First-principles data

| Crystal | Symmetry | Case | Method | Result | lab value |
|---|---|---|---|---|---|
| TiSnO4 (titanium tin oxide) | #65 | - | r2SCAN | density 5.66 g/cm³; energy above competing phases 24 meV/atom | - |
| MnOs intermetallic | #221 | (210)-oriented surface | r2SCAN | work function 4.36 eV | - |
| Y2VO5 (yttrium vanadium oxide) | #15 | - | r²SCAN+U | calculated band gap once filled with Li 2.06 eV | - |
| CaLa2S4 | I-42d | - | HSE06 | net magnetic moment 0.00 μB/atom | - |
| CrMnB2 (chromium manganese boride) | #38 | (013)-oriented surface | r2SCAN | surface energy 3.15 J/m2 | - |
| CsK2Sb | Fm-3m | - | HSE06 | calculated least direct gap 1.77 eV | band gap 1.0 eV (cubic, p-type photocathode) |
| K3FeAs2O6 | P-3m1 | - | r²SCAN+U | net magnetic moment 0.00 μB/atom | - |
| SnGa2SiS6 | #43 | - | r²SCAN+rVV10 | formation energy -0.68 eV/atom | - |
| Mg2GeSiN4 | #121 | - | r2SCAN | density 3.86 g/cm³; energy above competing phases 122 meV/atom; cohesive energy 4.82 eV/atom | - |
| Na2Mg3F8 (sodium magnesium fluoride) | #166 | - | HSE06 | calculated band gap 9.05 eV | - |
| shcherbinaite (V2O5) | - | - | r²SCAN+U | net magnetic moment 0.00 μB/atom | - |
| Zr2Ti2C3 (zirconium titanium carbide) | #12 | - | r2SCAN | shear modulus 140 GPa; Young's modulus 336 GPa | - |
| Ruddlesden–Popper V2Sr3O7 | - | - | r2SCAN | density 5.33 g/cm³; energy above competing phases -1 meV/atom; cohesive energy 5.93 eV/atom | - |
| Li2Ca4Si4O13 | P-1 | - | r2SCAN | bulk modulus 61 GPa | - |
| HP3-SiS2 | - | - | r2SCAN | net magnetic moment 0.00 μB/atom | - |
| MgVO3 | Cmcm | - | r2SCAN | density 2.96 g/cm³; energy above competing phases -4 meV/atom; cohesive energy 5.79 eV/atom | - |